Calculated properties

3R-CuRhO₂ / r2SCAN / computed min. direct gap 1.45 eV
Al1 Ba1 Ge1 (P6₃/mmc, #194) / r2SCAN+rVV10 / atomic volume 28 Å3/atom
Ba1 Ge1 Pd1 (P2₁3, #198) / r2SCAN+rVV10 / crystal density 6.77 g/cm³ / E_hull (compound itself excluded from the hull) -96 meV per atom / E_coh per atom 4.40 eV/atom / Fermi-level density of states 0.22 per eV per atom
Ge2 Ta1 (I4/mmm, #139), element: Ta / r2SCAN+rVV10 / principal component of the electric field gradient at the tantalum nucleus 3.95 10²¹ V/m² / Ta quadrupolar asymmetry parameter η_Q 0.00 / nuclear quadrupole coupling constant of tantalum-181 302.83 MHz / highest tantalum-181 quadrupole resonance frequency 64.89 MHz
Ge1 Hf1 S1 (P4/nmm, #129), wavelength: 633, thickness: 10 / r2SCAN / metric chroma (C*) 1 / solar-weighted absorptance of a planar surface 53 % / T_vis (daylight, 10 nm thick film) 31 % / spectral width of the hyperbolic region 0.57 eV / reflectance difference between polarizations at 633 nm 1 points
Hf3 K1 P4 (R-3m, #166) / r2SCAN / formation energy per atom -1.2 eV/atom
B2 O5 Zn2 (Cm, #8), gap: HSE06, wavelength: 589, thickness: 500 / an independent-particle absorption spectrum (r2SCAN+rVV10, shifted to HSE06's gap) / Abbe number (ν_d) 61.9
S1 Te2 (C2, #5) / r2SCAN / formation energy per atom 0.0 eV/atom